At the r²SCAN level, a substitutional chlorine impurity (Cl_O) in amorphous In-Ga-Zn-O of composition In:Ga:Zn = 5:1:3 (remark: a learned potential made the glass; not checked against measurements; the sites that gave a value needn't be typical) shows a site-to-site standard deviation of the oxygen vacancy filling energy (from ½Cl₂, charge 0 → +1, EF at the conduction band minimum) of 0.66 eV and a site-to-site standard deviation of the oxygen vacancy filling energy (from ½Cl₂, charge +2 → +1, EF at the conduction band minimum) of 0.91 eV. At the RPBE//rev-vdW-DF2 level, the reaction SiH3Br* → SiH2Br* + H* on Mo/Si-terminated tetragonal MoSi2(110) (remark: not checked against measurements) shows a ΔE of reaction with adsorbates at infinite separation of 0.12 eV. According to rev-vdW-DF2//r2SCAN+rVV10, the reaction Si(OCH3)4* + 4 H* (on O) → Si vacancy holding 4 H + Si(OCH3)4(g) at a top Si atom (originally bonded to 4 O) on amorphous SiO₂ (1.4 free OH per nm²) (1.45 nm² slab cell) (remark: not checked against measurements; a state may be metastable; another Si also takes a fifth neighbour, which the equation doesn't show; one patch of a glass that a learned potential made; the site is in a strained three-membered ring; the surface is metastable, as it has a lower form) has an energy required for desorption of the etch product of 1.60 eV. According to r²SCAN, Mg diffusion by exchange with a vacancy in dinickel silicide (Ni₂Si) (Pnma) (replacing nickel, paired with a nickel vacancy, b the shortest and c the longest axis) (remark: not checked against measurements) has a solute–vacancy binding energy (positive = attractive) of 0.30 eV. At the LAK on r2SCAN geometries level, an O atom (bonded to 4 In; 3.55 Å from the defect) at an O vacancy holding one H (charge +1; as H on metal; the missing O was bonded to 1 In and 2 Ga; nearest metals In at 1.6 Å, Ga at 1.9 Å, Ga at 3.2 Å, In at 3.2 Å and Ga at 3.3 Å) in amorphous In-Ga oxide (In:Ga = 2:1) (remark: such values missed their lab check; a learned potential made the glass; includes a lasting rearrangement of the glass) shows a ¹⁷O quadrupole coupling constant (C_Q) of 1.07 MHz. According to HSE, a Rh substitutional on Zn in zinc(II) oxide (ZnO) (charge +1, spin 1, about C3v symmetry, nucleus: O with 3 Zn at 1.97 to 2.01 Å and 1 Rh at 2.04 Å, 2.04 Å from the atom with the most spin, mean of 3 alike) has a smallest-magnitude principal value of the ¹⁷O hyperfine tensor of -13.7 MHz, a ¹⁷O A-tensor eigenvalue of intermediate magnitude of -27.8 MHz, an oxygen-17 hyperfine interaction tensor eigenvalue farthest from zero of -42.2 MHz and a core-polarisation term of the isotropic ¹⁷O HFCC of 11.3 MHz. According to optB88-vdW//rev-vdW-DF2, the surface reaction CoH(PF₃)₃_ads → CoH(PF₃)₂_ads + PF₃_ads over Co(0001) (remark: this method puts whole depositions too far uphill) has a ΔE of reaction with adsorbates at infinite separation of -0.04 eV. According to r²SCAN, an O atom (bonded to 1 Ga and 2 Zn; 2.54 Å from the defect) at an O vacancy with one H 3.6 Å away (charge -1; as H on metal; the missing O was bonded to 2 In and 2 Zn; the metals nearest to the vacant site are In at 1.8 Å, In at 2.1 Å, Zn at 2.3 Å, Zn at 2.4 Å and In at 3.5 Å) in amorphous phase of In-Ga-Zn-O with 1:1:4 cation stoichiometry (remark: not checked against measurements; a learned potential made the glass; it may ionize in a larger cell; metals trap two of the electrons, and in HSE06 such forms are almost never as stable as charge +1; without the cell's charged background, about 0.2 eV higher per unit of positive charge; with the core hole its sign may differ) has an initial-state ΔBE(O 1s) vs. the O mean in the defect-free film of -0.31 eV and an O 1s BE shift (initial state only, same atom, defective minus pristine) of -0.07 eV. According to r2SCAN+rVV10, the reaction Si-H + H2 → Si-H + H2 of one molecule with one Si-H bond in hydrogenated amorphous silicon carbonitride (SiCN:H) with 21% H (modelled as Si46N32C26H28) (at one 1.46 Å bond picked as typical, with the attacked Si bonded to 1 H and 3 N, and the leaving H to 1 Si, with the molecule beside it, before it reacts) (remark: the glass is a bond-switching model) has a distance of the departing hydrogen atom from the attacked silicon atom of 1.46 Å, a r(Si_attacked–H_mol) for the molecule's attacking atom of 3.53 Å, a distance between the molecule's attacking and transferred hydrogen atoms of 0.75 Å and a H···H separation (leaving atom to transferred atom) of 2.53 Å. According to HSE06 on r2SCAN geometries, an O atom (bonded to 1 In, 1 Ga and 1 Zn; 2.95 Å from the defect) at an O vacancy holding one H (charge -1; as H on metal; the missing O was bonded to 2 Ga and 1 Zn; nearest metals Ga at 1.5 Å, Ga at 1.5 Å, Zn at 2.0 Å, Zn at 3.8 Å and In at 3.8 Å) in InGaZnO₄ with an amorphous structure (remark: such values missed their lab check; a learned potential made the glass; metals trap two of the electrons, and in HSE06 such forms are almost never as stable as charge +1) has a ¹⁷O quadrupole coupling constant (C_Q) of 5.55 MHz. At the PBEsol on HSE06 geometries level, a C substitutional on Al neighboring a Mg substitutional on Al in alpha-aluminum oxide (R-3c) (charge +2, spin 1, about C1 symmetry, nucleus: O with 4 Al at 1.86 to 2.03 Å, 2.5 Å from the atom with the most spin) shows a Fermi contact hyperfine coupling a_iso of ¹⁷O of -5.56 MHz, an axial component of the ¹⁷O hyperfine tensor, (A∥ − A_iso)/2 of -12.0 MHz and a spin density integrated over the atom's Voronoi cell of 0.146 electrons. According to harmonic transition-state theory on rev-vdW-DF2, Ir(acac)(CO)₂(ads) → Ir(CH₃C(O)CC(CH₃)O)(CO)₂(ads) + H(ads) on Ir(211) at a preadsorbed O coverage of 7.7 nm⁻² (1.82 nm² cell, acac: acetylacetonate) (remark: this method missed its lab check on clean surfaces' barriers; may be too fast, as any rise to the separated fragments isn't counted) has a base-10 logarithm of the reaction probability per incident gas molecule at 300 °C, if not blocked by the layer of -3.2. According to HSE, Cu_Ga-H complex near the a-SiO₂/a-InGaZnO₄ interface (depth in a-InGaZnO₄ = 2.8 Å, relative to interface 1) (remark: one site in one model; the glass itself may hold the carrier; involves a charge at which the stack's own anions bond to each other; not checked against measurements) has a (+2/0) charge transition level above the VBM of amorphous InGaZnO₄ of 0.98 eV. According to HSE06 ΔSCF on r2SCAN+rVV10 geometries, an F atom (in F4W; bonded to W, and to Hf of the surface; F-W 2.02 Å, F-surface Hf 2.17 Å) of the adsorbed product of the step WF5* → WF4* + F* (earlier: WF6 dissociates at its bond to F) on pristine monoclinic HfO₂(-111) (θ = 0.76 nm⁻²) (remark: not checked against measurements; the product may have lower forms) has a F 1s XPS chemical shift referenced to the F atom bonded to W in the free WF₆ molecule of -2.59 eV. According to rev-vdW-DF2//r2SCAN+rVV10, the reaction SiH2(g) → SiH2* (addition to dangling bonds; one Si atom bonds to the bare site) at a bare C atom on otherwise H-terminated diamond (110) surface (next to an H-covered C atom, in-plane cell area 1.07 nm²) (remark: not checked against measurements; a structure isn't fully relaxed) has an energy of reaction, from isolated reactants to product of -2.23 eV. At the PBEsol with a finer k-mesh on r2SCAN+rVV10 geometries level, a short-circuited W(110)/wurtzite Al₀.₆₇Sc₀.₃₃N(0001)/W(110) capacitor (8 cation planes thick, ordered alloy with zigzag chains of the rarer cation, bcc W strained to fit the film, abrupt single-domain model, with 1 N added for each outermost cation at its top interface) (remark: not checked against measurements; an electrode reconstructed) shows a [E(P↑) − E(P↓)]/A of -2.43 J/m².